DFT results

| Crystal | Symmetry | System | Method | Result |
|---|---|---|---|---|
| Y2Pd2In | P4/mbm | Li substituting for Pd, 1 in 12 | r²SCAN+rVV10 | DOS near EF (about ±0.4 eV) 0.555 states/eV per atom |
| CsCd4P3 | P4/mmm | - | DFT-HSE06 | calculated maximum gap around the Fermi energy 1.190 eV; calculated energy separation between the highest filled and lowest empty states 1.190 eV |
| LiCdBO3 | P-1 | (110) surface, 4.4 Å film | DFT-PBEsol | ionization energy 5.3 eV |
| CrTaGe | - | (10-10)-oriented film, ca. 12 Å thick, in the ordered crystal's own setting, outermost Ta sites occupied by Zr | HISS | DOS near EF (about ±0.2 eV) 0.283 states/eV per atom; degree of spin polarisation around EF -55.44 %; largest single-site spin moment (m_max) 3.047 Bohr magnetons |